Simulation summary

Crystal  Symmetry  Theory  Remark  Result
Co4Pd  I4/m  r2SCAN+rVV10  -  max. atomic moment 2.02 μ_B; saturation magnetization 1.58 T; unsigned degree of spin polarisation at E$_{F}$ 71 %; energetic preference for ferromagnetism over the lowest-lying alternative ordering 220 meV per magnetic atom
MnRh3Sb4  P21/c  r2SCAN+rVV10  -  max. atomic moment 3.58 μ_B; saturation magnetization 0.00 T; unsigned degree of spin polarisation at E$_{F}$ 0.00 %; energetic preference for ferromagnetism over the lowest-lying alternative ordering -17 meV per magnetic atom
Cu$_{2}$Be$_{2}$GeO$_{5}$  No. 166  r2SCAN  the magnetic order is undecided  max. atomic moment 0.22 μ_B; saturation magnetization 0.06 T; unsigned degree of spin polarisation at E$_{F}$ 76 %; energetic preference for ferromagnetism over the lowest-lying alternative ordering 0.0 meV per magnetic atom
Cu$_{9}$Mg$_{8}$Fe$_{3}$Sb$_{4}$O$_{27}$  No. 1  r2SCAN+U  -  max. atomic moment 4.03 μ_B; saturation magnetization 0.10 T; energetic preference for ferromagnetism over the lowest-lying alternative ordering -207 meV per magnetic atom
Mo$_{2}$SiO$_{6}$  No. 62  r2SCAN  -  max. atomic moment 0.43 μ_B; saturation magnetization 0.00 T; energetic preference for ferromagnetism over the lowest-lying alternative ordering -32.7 meV per magnetic atom
K$_{3}$CrH$_{7}$  No. 42  r2SCAN  -  max. atomic moment 1.50 μ_B; saturation magnetization 0.00 T; energetic preference for ferromagnetism over the lowest-lying alternative ordering -4 meV per magnetic atom
Bi2O3(SeO4)  P21  r2SCAN  the magnetic order is undecided  max. atomic moment 0.64 μ_B; saturation magnetization 0.04 T
NiTiMoO$_{6}$  No. 14  r2SCAN+U  the magnetic order is undecided  max. atomic moment 1.68 μ_B; saturation magnetization 0.24 T; energetic preference for ferromagnetism over the lowest-lying alternative ordering -1 meV per magnetic atom